DFT results

Formula; Symmetry; System; Theory; Remark; Result
FeHfSi2; No. 71; (001) surface, Si termination above Si and 4 Fe; r2SCAN meta-GGA; -; E_vac − E_F 4.8 eV
alpha-quartz SiO2; -; complex formed by a lithium interstitial defect and a silicon vacancy defect; r2SCAN meta-GGA; "the host may rearrange around v_Si–Li_i(-1); the host may rearrange around v_Si(-2)"; pairing energy for Vac_{Si}^2- + Li_{i}^1+ → (Vac_{Si}-Li_{i})^1- (energy cost of separating the pair) 3.94 eV
Pd7Se4; No. 18; Pd/Se site exchange, charge: 0; r2SCAN meta-GGA; -; swap energy ΔE_swap for two nearby atoms 1.98 eV
BiTlS2; No. 166; sulfur-on-thallium antisite, growth conditions giving the lowest defect formation energy; r2SCAN+rVV10 with HSE06 band edges; further charges may be stable; "formation energy at the VBM for charge state +3 1.46 eV; formation energy at the VBM for charge state +2 1.30 eV; formation energy at the VBM for charge state +1 0.89 eV; formation energy at the VBM for charge state 0 1.72 eV"